{"compound": "Sc2AlGaW2O12", "space_group": "P-3", "method": "DFT-LDA", "remark": "doubtful: it includes the strain energy of another functional's geometry", "ΔE_f [eV per atom]": -2.90}
{"compound": "PdTeSe4", "space_group": "P2/m", "method": "SCAN", "remark": "doubtful: it includes the strain energy of another functional's geometry", "ΔE_f [eV per atom]": -0.15}
{"compound": "AgFeI4", "space_group": "I-4", "method": "r²SCAN", "remark": "not the ground state", "ΔE_f [eV per atom]": -0.51}
{"compound": "CdHgZn2Se4", "space_group": "P-42m", "method": "PET-OMat-S+D3(BJ) (machine-learned potential)", "ΔE_f [eV per atom]": -0.49}
{"compound": "ordered Zn0.5Cd0.5N6", "space_group": "P1", "method": "PET-MAD-S 1.6 (machine-learned potential)", "ΔE_f [eV per atom]": 0.38}
{"compound": "ZrRu6Si4", "space_group": "P-6m2", "method": "GGA-PBEsol", "ΔE_f [eV per atom]": -0.60}
{"compound": "Zr3NbN4", "space_group": "Pmm2", "method": "HSE", "remark": "doubtful: it includes the strain energy of another functional's geometry", "ΔE_f [eV per atom]": -1.64}
{"compound": "As3Se2", "space_group": "R-3m", "method": "PET-OMat-S (machine-learned potential)", "ΔE_f [eV per atom]": -0.03}